Calculated properties

With hybrid DFT (HSE06), we obtain for ordered Sn0.5Ge0.5S (No. 31) a computed bandgap of 1.2 eV.

With r²SCANh, we obtain for FeMoO3 (No. 148) a computed bandgap of 1.3 eV.

Calculations on BaLaAlTiO6 (F-43m) with hybrid DFT (HSE06) yield a computed bandgap of 4.5 eV.

Calculations on Bi3SbSe3 (No. 11) with hybrid DFT (HSE06) (remark: without spin-orbit coupling) yield a computed bandgap of 0.7 eV.

With DFT (r2SCAN), we obtain for SnGeSi2 (I-42d) a computed bandgap of 0.7 eV.

Calculations on Mn5Ge3O12 (No. 88) with r²SCAN+U yield a computed bandgap of 1.4 eV.

Calculations on B3O2F5 (P21) with hybrid DFT (HSE06) yield a computed bandgap of 10.8 eV.

Calculations on AgHg3Cl3 (P4/mmm) with HSEsol yield a computed bandgap of 0.5 eV.

Calculations on Zn2In3GaO8 (R-3m) with hybrid DFT (HSE06) yield a computed bandgap of 3.1 eV.

Calculations on Zn4Ge3Se10 (No. 122) with r²SCAN+rVV10 yield a computed bandgap of 1.8 eV.

With hybrid DFT (HSE06), we obtain for RuIn2 (No. 70) a computed bandgap of 0.0 eV.

Calculations on Be4Al2O7 (No. 160) with hybrid DFT (HSE06) yield a computed bandgap of 7.4 eV.